Calculated properties

DFT (PBEsol) predicts that Sc grain-boundary diffusion in the Σ = 11 (113)[1-10] symmetric tilt GB of FCC Rh (remark: the same calculation in r2SCAN missed its lab check) has a Q = E_f + Em along [1-10] (E_f = 0 if no defect must form) of 2.65 eV, a Q = E_f + Em along [33-2] (E_f = 0 if no defect must form) of 3.45 eV, a change in diffusion activation energy from bulk to boundary (direction of lowest activation energy) of -1.20 eV and a lowest grain-boundary diffusion activation energy relative to bulk, including the segregation energy of -1.47 eV. RPBE gives ruthenium diffusing through bulk iridium (remark: the same calculation in r2SCAN missed its lab check; not relaxed in its magnetic state) a diffusion activation energy Q, including any defect formation of 4.26 eV. r2SCAN meta-GGA gives Sc diffusion in bulk hcp Ru (remark: this method missed its lab check) a diffusion activation energy Q, including any defect formation of 4.81 eV.